compound; case; functional; remark; result
β-Si3N4; P_Si–C_Si center, charge +1; DFT-r2SCAN; such values missed their lab check; "initial-state N 1s core-level binding energy shift relative to the pristine crystal for an atom 3.3 Å from the defect center 0.81 eV; initial-state Si 2p core-level binding energy shift relative to the pristine crystal for an atom 3.4 Å from the defect center 0.60 eV; initial-state Si 2p core-level binding-energy shift relative to the perfect crystal, averaged over 2 atoms 4.2 Å from the defect center 0.63 eV"
wurtzite GaN; H_i–Sn_Ga center, charge 0; DFT-r2SCAN; such values missed their lab check; "initial-state N 1s core-level binding energy shift relative to the pristine crystal for an atom 2.0 Å from the defect center 0.10 eV; initial-state N 1s core-level binding-energy shift relative to the perfect crystal, averaged over 2 atoms 2.1 Å from the defect center -0.09 eV; nitrogen 1s initial-state core-level shift (CLS) in binding energy with respect to the pristine crystal, for the one atom with the lower value among 2 inequivalent types 2.9 Å from the center of the defect -0.24 eV; initial-state N 1s core-level binding energy shift relative to the pristine crystal, averaged over 2 atoms at 2.9 Å from the defect center (higher value of 2 inequivalent site types at that distance) -0.08 eV; initial-state N 1s core-level binding energy shift relative to the pristine crystal for an atom 3.0 Å from the defect center 0.33 eV; initial-state N 1s core-level binding energy shift relative to the pristine crystal for an atom 3.7 Å from the defect center 0.12 eV"
wurtzite AlN; N_i, charge -1; DFT-r2SCAN; such values missed their lab check; initial-state N 1s core-level binding-energy shift relative to the perfect crystal, averaged over 2 atoms 3.6 Å from the defect center -0.76 eV